According to DFT (PBEsol), Mn3InN (Pm-3m) has a mass density of 8.58 g cm⁻³, an E_compound − E_competing phases of 78 meV atom⁻¹ and an electronic density of states at the Fermi level N(EF) of 0.71 per eV per atom.
At the r2SCAN+rVV10 level, Cu2ZnSnS4 (123) (I-4) (remark: may be polar) shows a surface energy of 0.71 J/m².
At the r2SCAN+rVV10 level, Rb3GdBr6 (C2) shows a formation enthalpy of -2.02 eV/atom.
According to band alignment in G0W0 (on r2SCAN's bands), Al2CO (10-10) (P6_3mc) has a G₀W₀ ionization energy (IE) of the lowest-energy facet of 6.02 eV and a one-shot GW electron affinity at the most stable facet of 2.93 eV.